First-principles data

Task: estimate the HSE06 result for AgCa2YSe4 (space group I4/mmm).
Answer: theoretical direct band gap 2.96 eV

Q: What does HSEsol give for TlCl2 (space group No. 88)?
A: The theoretical direct band gap is 3.39 eV, the mass per unit volume is 4.92 g/cm³ and the energy relative to competing phases is -20 meV per atom.
In experiments on it, the density is 4.64 g/cm³ (scheelite type).

Q: What does HSE06 give for Sb(NH3)Cl5 (space group No. 8)?
A: The theoretical direct band gap is 4.04 eV.

Q: What does r2SCAN+U give for K2Ag2V2O7 (space group No. 12)?
A: The theoretical direct band gap is 2.82 eV.

Task: estimate the PBE+D3 result for RhTe2I (space group Pca21).
Answer: theoretical direct band gap 0.62 eV

Task: estimate the HSE06 result for Tl3HgNbO5 (space group No. 8).
Answer: theoretical direct band gap 1.56 eV

Task: estimate the HSE06 result for TlTa2O4F3 (space group No. 140).
Answer: theoretical direct band gap 4.11 eV

Task: estimate the r²SCAN result for Mn3S4 (space group No. 2).
Answer: theoretical direct band gap 0.52 eV

Task: estimate the HSE06 result for Be3Al4O9 (space group Cm).
Answer: theoretical direct band gap 8.27 eV

Q: What does r²SCAN give for YHfO2N (space group P1)?
A: The theoretical direct band gap is 3.50 eV.

Q: What does HSE06 give for IrAsI (space group No. 164)?
A: The theoretical direct band gap is 1.84 eV.

Q: What does HSE06 give for Li2ZnO2 (space group No. 14)?
A: The theoretical direct band gap is 4.40 eV.

Task: estimate the HSE06 result for Li4MoTc2O12 (space group No. 62).
Answer: theoretical direct band gap 3.54 eV

Q: What does r2SCAN+rVV10 give for hydrogen chloride phase III?
A: The theoretical direct band gap is 6.35 eV.

Q: What does HSE06 give for MgSe2I (space group No. 3)?
A: The theoretical direct band gap is 2.29 eV.

Q: What does r2SCAN+D4 give for C4H10O3Se3 (space group No. 1)?
A: The theoretical direct band gap is 2.71 eV.